First-principles data

[r2SCAN+U] SrCuMn2O5 (P21/c): net magnetization = 0.00 Bohr magnetons per atom
[HSE06] Zn8Se7S (C2): net magnetization = 0.00 Bohr magnetons per atom
[r2SCAN+rVV10] Rh2RuTe6 (Cm, no. 8): net magnetization = 0.00 Bohr magnetons per atom
[PBEsol] Ti2Cr2GaC3 (P63/mmc): net magnetization = 0.00 Bohr magnetons per atom
[r²SCAN] LiY (Cmcm) (remark: the magnetic order is undecided): net magnetization = 0.34 Bohr magnetons per atom
[r2SCAN+rVV10] MnSc2HfSe6 (P-3m1): net magnetization = 0.00 Bohr magnetons per atom
[B3LYP] CeTaN3 (Pnma): net magnetization = 0.00 Bohr magnetons per atom
[r2SCAN+rVV10] KScTeS (R3m): net magnetization = 0.00 Bohr magnetons per atom
[B3LYP] Ca8Ti7SiO24 (P-1, no. 2): net magnetization = 0.00 Bohr magnetons per atom
[r²SCAN] Hf2Mo2N (R-3m, no. 166): net magnetization = 0.00 Bohr magnetons per atom
[r²SCAN] W2MoN3 (P-62m, no. 189): net magnetization = 0.00 Bohr magnetons per atom
[r2SCAN+rVV10] Ru3AlSb4 (P4/nmm, no. 129) (remark: the magnetic order is undecided): net magnetization = 0.00 Bohr magnetons per atom
[r²SCAN] LuFe12B6 (R-3m, no. 166): net magnetization = 1.36 Bohr magnetons per atom
[r²SCAN] CuAuGe (Cmcm, no. 63): net magnetization = 0.00 Bohr magnetons per atom
[r²SCAN] ZrTiGe2N5 (P2/c, no. 13): net magnetization = 0.00 Bohr magnetons per atom
[r2SCAN+rVV10] LaSc2NbS6 (R-3m, no. 166): net magnetization = 0.00 Bohr magnetons per atom
[r²SCAN] Mn4N3 (P4/nmm, no. 129): net magnetization = 0.00 Bohr magnetons per atom
[r²SCAN] La2AlWN5 (P4/nmm): net magnetization = 0.00 Bohr magnetons per atom
[r²SCAN] Ba2CuSe3 (Pnma, no. 62) (remark: the magnetic order is undecided): net magnetization = 0.00 Bohr magnetons per atom
[r²SCAN] BiTiRuO6 (P312): net magnetization = 0.00 Bohr magnetons per atom
[r²SCAN] Ti2RuSi (F-43m, no. 216): net magnetization = 0.50 Bohr magnetons per atom
[r²SCAN] Co2Ni4Ge3 (Pnma, no. 62): net magnetization = 0.00 Bohr magnetons per atom
[r2SCAN+U] dimanganese silicate (R-3, no. 148): net magnetization = 0.00 Bohr magnetons per atom
[r2SCAN+rVV10] Sn3Sb4 (P-43m, no. 215): net magnetization = 0.00 Bohr magnetons per atom